We ran rev-vdW-DF2 on an antiparallel bilayer of GaSe-type AlTe on InSe midway between AbbA BaaB and AbbA CbbC stacking (bottom-up stacking notation, uppercase anions, strained into a commensurate 1×1 cell) (remark: not checked against measurements) and found that its potential step (top vacuum minus bottom vacuum) is 166.2 mV.
We ran rev-vdW-DF2 on 4-layer MoS2 with AbA CaC AbA BaB stacking (stacking listed bottom to top, anions in uppercase) (remark: not checked against measurements) and found that its interlayer spacing between layers 1 and 2 from the bottom (nearest atomic planes) is 3.019 Å, its interlayer spacing between layers 2 and 3 from the bottom (nearest atomic planes) is 3.018 Å and its interlayer spacing between layers 3 and 4 from the bottom (nearest atomic planes) is 3.041 Å.
We ran scalar-relativistic r²SCAN on an isolated pair of neutral Si and Sr atoms (lowest electronic state found, the interaction energy over the bare nuclei's repulsion) (remark: not checked against measurements) and found that its Coulomb screening function at an internuclear distance of 0.5 Å is 0.0712, its Coulomb screening function at an internuclear distance of 0.6 Å is 0.0481, its Coulomb screening function at an internuclear distance of 0.7 Å is 0.0341, its Coulomb screening function at an internuclear distance of 0.8 Å is 0.0254, its Coulomb screening function at an internuclear distance of 0.9 Å is 0.0195 and its Coulomb screening function at an internuclear distance of 1 Å is 0.0150.
We ran ωB97M-V//r²SCAN+rVV10 on (cyclopentadienyl)trimethoxohafnium adsorbed on a full inhibitor layer of bis(dimethylamino)dimethylsilane (bound by SiMe2(NMe2)2 + H* → SiC4H12N* + C2H7N; 2.1 per nm²) on amorphous SiO2 surface with an OH density of 4.1 nm⁻² (1.45 nm² supercell) (remark: not checked against measurements; one patch of a glass that a learned potential made; the slab has a lower form) and found that its adsorption energy for molecular (undissociated) adsorption, negative if favourable is -0.92 eV.
When the transition state for the gas-phase ligand-exchange reaction TiI4 + Al(CH3)3 → Ti(CH3)I3 + Al(CH3)2I (singlet pathway, elementary step 1 of 2) is calculated with ωB97X-D3(BJ), the Ti–I distance (bond broken in the reaction) is 2.57 Å, the Ti-I MBO (bond broken on reaction) is 1.08, the Al–C distance (bond broken in the reaction) is 1.98 Å, the Al-C MBO (bond broken on reaction) is 0.95, the r_Ti–C (bond formed during the reaction) is 3.09 Å and the bond order (Mayer) of the Ti–C bond formed on going from reactants to products is 0.12.
When the reaction Zn* + 2 F* + PMe3(g) → Zn vacancy + ZnF2(PMe3)(g) at a top Zn atom (originally bonded to 5 F) on ZnF2 (110) surface (1.65 nm² surface cell) is calculated with rev-vdW-DF2//r²SCAN+rVV10 (remark: not checked against measurements), the energy change of the overall reaction per etched atom is 2.16 eV.
When a Ga atom (neighbours O at 1.83, 1.87 and 1.95 Å; nearest metal Ga at 2.76 Å; 1.83 Å from the defect) with the most spin in its sphere at an O vacancy (charge +1; the missing O was bonded to 3 In and 1 Ga; nearest metals Ga at 1.8 Å, In at 2.3 Å, In at 2.5 Å, In at 2.7 Å and Ga at 3.3 Å) in low-density a-InGaZnO4 (ρ = 5.53 g/cm³) is calculated with r²SCAN (remark: a learned potential made the glass; this form is never the stable one in HSE06), the s-projected atomic spin population (PAW sphere) is 0.147 electrons, the on-site p spin magnetisation within the PAW radius is 0.129 electrons and the d contribution to the atomic spin moment inside the PAW sphere is -0.002 electrons.
We ran PBEsol on In-doped rocksalt AlN with 16.7% of the cation sites substituted (stress-free, Al40In8N48 SQS supercell, one configuration) (remark: the same calculation in r2SCAN+rVV10 missed its lab check) and found that its energy relative to the wurtzite phase is 372.6 meV per formula unit.
When HfO2 in the antipolar Pbca structure with a cation-site Ti doping level of 6.25% (ε_xx = ε_yy = +2% referred to the polar phase's (111) plane, this phase's own lowest-energy orientation, one SQS realization, Hf30Ti2O64) is calculated with LDA (remark: not checked against measurements), the relative energy with respect to the ferroelectric Pca2_1 film is -3.4 meV per formula unit.
When a freestanding Hf0.5Zr0.5O2 membrane with (100) faces and 6 cation layers, derived from the antipolar orthorhombic Pbca polymorph (indexing cell: 10.0 × 5.2 × 5.1 Å, cation order: alternating Hf/Zr planes, surface cell: 2×1, adsorbates: none) is calculated with PBEsol on r²SCAN+rVV10 geometries (remark: not checked against measurements), the surface energy σ (mean of both faces) is 1.7 J m⁻², the energy measured from that of the bulk P21/c monoclinic structure is 508.0 meV per cation, the total energy of the corresponding bulk phase relative to the bulk m-phase (P21/c) is 40.9 meV per cation and the absolute vacuum-level difference between the two surfaces is 0.00 eV.
When the aqueous cleavage of the Si-O bond of Si(OSiH3)2(OH)-OH (a cluster model of SiO2) by HF2⁻ (3 further explicit waters, etchant at 1 mol/L, associative path) is calculated with PBE0-D3(BJ)/SMD//B3LYP-D4 (remark: this method missed its lab check), the largest free energy barrier at 25 °C measured from the reactants or any preceding minimum is 56.1 kJ/mol and the log₁₀(k_TST/s⁻¹) per bond (25 °C, [etchant] = 1 M) is 3.0.
We ran ωB97M-V//PBE0-D3(BJ) on the gas-phase reaction Zr(NMe2)4 → Zr(NMe2)3 + NMe2 (remark: not checked against measurements) and found that its reaction enthalpy for bond cleavage at 298 K is 367.7 kJ/mol, its Δ_rG (298 K, 1 bar) is 314 kJ/mol, its Δ_rG (500 K, 1 bar) is 275 kJ/mol and its Δ_rG (700 K, 1 bar) is 237 kJ/mol.
We ran TASK on hydrogen interstitial close to the amorphous Al2O3/amorphous In3GaZn2O8 interface (host a-Al2O3, depth from interface 1: 5.8 Å, bonded neighbors: 1 O at q = +1, 2 Al at q = -1) (remark: one site in one model; a metastable level in HSE06; its depth differs with its charge; the same calculation in HSE06 missed its lab check) and found that its ε(0/-1) − E_VBM, a-In3GaZn2O8 is 1.03 eV.
When the reaction SiH2Br2* → SiH2Br* + Br* on Si-terminated tetragonal WSi2(112) is calculated with harmonic transition-state theory on optB88-vdW//rev-vdW-DF2 (remark: the same calculation in rev-vdW-DF2 missed its lab check on barriers), the log10(k_f/s⁻¹) at 200 °C is 9.8, the log10(k_f/s⁻¹) at 300 °C is 10.2, the log10(k_f/s⁻¹) at 400 °C is 10.5, the log10 of the reverse reaction rate per site in s⁻¹ at unit coverages and 300 °C is -1.8 and the log10 of the reaction probability per incident gas molecule at 300 °C is -1.8.
We ran RPBE//rev-vdW-DF2 on CH3O* → CH3* + O* on Rh(211) (remark: not checked against measurements) and found that its surface reaction energy ΔE, each adsorbate in its own cell is -0.25 eV.
When a ferroelectric o-phase (Pca21) Hf0.5Zr0.5O2 (001) layer between two grounded Mo (110) contacts (8 cation planes thick, ordered alloy, bcc Mo strained to fit the film, abrupt single-domain model, polarization counted from cubic fluorite, with W in place of all the outermost cations and 1 O added for each outermost cation at its top interface, polarized away from the top interface) is calculated with RPBE on r²SCAN+rVV10 geometries (remark: the same calculation in HSE06 missed its lab check; the film became distorted at an interface), the Schottky barrier for electrons Φ_Bn (P away from the contact) is 1.98 eV, the electron Schottky barrier height with polarization pointing toward the interface is 1.30 eV, the depth of the valence-band maximum below the electrode Fermi level (P away from the interface) is 2.20 eV and the E_F − E_V at the interface that the polarisation points towards is 2.88 eV.